Computed values

We ran r²SCAN on orthorhombic SrAgAsO4 [Cmcm, orthorhombic] and found that its enthalpy of formation is -1.81 eV/atom.
We ran r2SCAN+rVV10 on the rhombohedral BeCO3(0001) surface [R-3, rhombohedral] and found that its ionization energy is 7.89 eV.
We ran r2SCAN+D4 on tetragonal FrAl2SbTe2 [P-4m2, tetragonal] and found that its cell volume per atom is 34.8 Å3/atom.
We ran r²SCAN on rhombohedral HfZrN2 [R-3m, rhombohedral] and found that its total magnetic moment per atom is 0.00 μB/atom.
When rhombohedral CrTiN2 [R-3m, rhombohedral] is calculated with r²SCAN, the cell volume per atom is 9.2 Å3/atom.
When monoclinic Mn9Al [P2_1, monoclinic] is calculated with r²SCAN (remark: the magnetic order is undecided), the total magnetic moment per atom is 0.00 μB/atom.
When InS [Cm] (no spin) is calculated with r2SCAN+rVV10, the enthalpy of formation is -0.65 eV/atom. Experimentally, InS (Pnnm) has a formation enthalpy of -138.1 kJ/mol (298.15 K).
We ran r²SCAN on OsSi4P4 [P1] and found that its K0 is 137 GPa.